DFT results

ordered NiGe0.5Si0.5 (Pmn21, No. 31) by PET-OMat-S (machine-learned potential) -> average volume per atom 12.9 Å³ per atom
ordered H2Mg0.5Cd0.5O2 (C2/m, No. 12), 2D sheet, 2L by DFT (PBE) -> ionization potential 4.03 eV
ordered W0.5Mo0.5Te2 (Pmn21, No. 31), 2D sheet, layer count 1 by DFT-LDA -> average DOS within approximately ±0.2 eV of the Fermi level 0.187 states/eV per atom
Co2PdNi2 (I4mm) by vdW-DF-cx -> net magnetization 0.98 μ_B/atom
B1 CHf(1 1 0), 9.7 Å slab by PET-OMat-S (machine-learned potential) -> specific surface energy 3.32 J m-2 [measured: CHf (phase not stated): mean surface energy = 1.825 J/m² (1773 K, multiphase equilibrium)]
tungsten chromium silicide WCrSi4 (Cmmm, No. 65), (1 0 0) slab, 4.5 Å slab by DFT (PBE) (remark: doubtful) -> nearest-neighbor distance averaged over all atoms 2.443 Å, film thickness (nucleus to nucleus) 2.393 Å, closest atom–atom distance 2.420 Å
AlAsGaN(11-20) (P3m1, No. 156), 3.6 Å slab by rev-vdW-DF2 -> ionization potential 5.44 eV
TiMoN2 (P-3m1) by BLYP (remark: doubtful) -> average DOS within approximately ±0.2 eV of the Fermi level 0.288 states/eV per atom, ⟨vF⟩ 3.374 10⁵ m/s
ordered In0.5Al0.5Sb (R3m, No. 160), Pb_{Al}, 1 of 7 replaced by DFT (PBE) (remark: doubtful: it includes the strain energy of another functional's geometry) -> substitution energy E_sub 0.89 eV
intermetallic Ni3Cu2Al5(1 1 0) (P4/mmm, No. 123), 8.3 Å slab by DFT (PBE) -> work function φ 4.67 eV
HfWO4 (P21/c), (001) surface, 10.2 Å film by DFT-LDA -> electron affinity 4.17 eV
BaBiClO2(1 0 0) (Cmcm, No. 63), 8.7 Å slab by HSE06 hybrid DFT -> ionization potential 5.28 eV
gallium antimonide GaSb, (1 1 0) slab, 8.8 Å slab by HSE06 hybrid DFT -> electron affinity 3.77 eV [measured: electron affinity = 4.06 eV (single crystal, (110) face, photoelectric threshold minus gap)]
WMoSeTe3 (P3m1), neutral Mo vacancy, 24-atom cell by rev-vdW-DF2 -> avg. 1NN radial relaxation around the defect (+ outward, − inward) -0.051 Å, largest displacement of a host atom 0.128 Å
SbScSeTe2, neutral Te_{Sb} in a sheet, simulation box of 35 atoms by HSEsol (remark: doubtful) -> electron affinity 4.82 eV
SrCu4As2 (R-3m), Lu substituting for Sr, 1 in 4 by PET-MAD-S 1.6 (machine-learned potential) -> substitution energy E_sub 0.31 eV
Ba2BiTaO6 (C2/m) by r2SCAN meta-GGA -> closest atom–atom distance 1.999 Å
ordered Sn0.5Si0.25Ge0.25O2 (Cmmm, No. 65) by DFT (PBEsol) -> average volume per atom 10.4 Å³ per atom
ordered Hg0.5Zn0.5S0.5Se0.5(11-20) (R3m, No. 160), 4.1 Å slab by DFT (PBE) (remark: doubtful: it includes the strain energy of another functional's geometry) -> specific surface energy 0.16 J m-2
Mo4Te3S5 (Cm), Sc substituting for Mo (next to 4 S and 2 Te), 12.5% Sc by r²SCAN+D3(BJ) (remark: doubtful: the moment doesn't fit the electron count, so bands are partly filled on this k-mesh) -> total magnetic moment per cell 0.540 μB, maximum atom-resolved spin moment 0.153 μB
Ge2N2O(0 1 0) (Cmc21, No. 36), 11.7 Å slab by DFT (PBE) -> ionization potential 6.62 eV
BiSb3Se2Te4 (Pm) by rev-vdW-DF2 -> computed Eg^dir 0.277 eV
BaCdFSb(1 0 0) (P4/nmm, No. 129), 9.3 Å slab by DFT (PBE) -> nearest-neighbor distance averaged over all atoms 2.729 Å, film thickness (nucleus to nucleus) 7.287 Å
ferroelectric LiO3Ta by HSE06@PBE -> computed Eg^dir 5.683 eV [measured: smallest direct gap = 4.9 eV (298 K)]
indium arsenide InAs, slab model of the (110) surface, about 13 Å thick, with antimony in place of the outermost arsenic by HSE06 hybrid DFT -> computed Eg^dir 0.974 eV
AlN, neutral Al vacancy in a sheet, 32-atom cell by DFT-LDA -> work function φ 5.30 eV
Li2TaNbO6 (Amm2), (010) surface, 9.8 Å film by DFT (PBE) -> electron affinity 4.35 eV
HfZrTi2N4 (I4/mmm), Ta substituting for Hf, 1 in 4 by PET-MAD-S 1.6 (machine-learned potential) -> substitution energy E_sub 1.59 eV
AsGeSe, Ga_{Ge} (site 2 of 2) in a sheet, 1 of 8 replaced by r²SCAN+rVV10 -> work function φ 5.91 eV
ordered Mg0.5Zn0.5O(0 1 0) (Pmc21, No. 26), 5.6 Å slab by DFT (PBEsol) -> ionization potential 5.44 eV
As5Ga6P (P3m1, No. 156), neutral V_{As} (site 2 of 5), 36-site supercell, all Δμ = 0 relative to the elemental phases by DFT (PBEsol) (remark: doubtful) -> defect formation enthalpy ΔHf 3.05 eV
AsCa6N2Sb (Fm-3m, No. 225), neutral Ca_{i}, simulation box of 30 atoms by DFT (PBE) -> largest displacement of a host atom 1.224 Å